Computed values

crystal & symmetry & method & result \\
\hline
La6As3PSe2 & C2, #5 & r2SCAN meta-GGA & mean nearest-neighbour (NN) distance of arsenic for a coordination number of 6 3.065 angstrom; mean nearest-neighbour (NN) distance of phosphorus for a coordination number of 6 3.025 angstrom \\
In6AsP2Sb3 & C2/m, #12 & DFT (PBEsol) & mean nearest-neighbour (NN) distance of arsenic for a coordination number of 6 2.812 angstrom; mean nearest-neighbour (NN) distance of phosphorus for a coordination number of 6 2.736 angstrom \\
La6Sb2Bi3As & C2 & r2SCAN meta-GGA & mean nearest-neighbour (NN) distance of arsenic for a coordination number of 6 3.177 angstrom; mean nearest-neighbour (NN) distance of bismuth for a coordination number of 6 3.309 angstrom \\